Simulation summary

BaB4N5H (Pnma); DFT-PBEsol; volumetric mass density: 2.97 g/cm³
AlNdCaO4 (I4mm); DFT-HSE06 (remark: 4f levels left out); calculated minimum direct band gap: 5.21 eV; calculated band gap with SOC: 4.68 eV
(001) Zr6In2P3S6 surface (C2/m); DFT-r2SCAN; E_surf: 0.07 J m⁻²
Sn2Zr11N10 (R-3m); DFT-r2SCAN; magnetization M: 0.00 μB/atom
TiTaW2C4 (R-3m); DFT-PBEsol; calculated bandgap: 0.00 eV
Ni3P (Pnma), (111) surface, no spin; r2SCAN+rVV10; vacuum work function: 4.73 eV
W11Cu21Se2S42 (C2); DFT-r2SCAN; shear modulus G: 15 GPa; E: 36 GPa
NdCs4H2S2 (P-3m1); r2SCAN+U+rVV10; formation energy from the elements: -1.04 eV/atom
(101) GaZnMgS3Cl surface (Pc); DFT-r2SCAN; E_surf: 0.44 J m⁻²
Ga2Ca2O5 (Ima2); DFT-HSE06; average volume per atom: 12.1 Å³ per atom
Rh3In2Al (Cmmm); r2SCAN+rVV10; formation energy from the elements: -0.69 eV/atom
AgZnGaS3 (Cm); r2SCAN+rVV10; formation energy from the elements: -0.72 eV/atom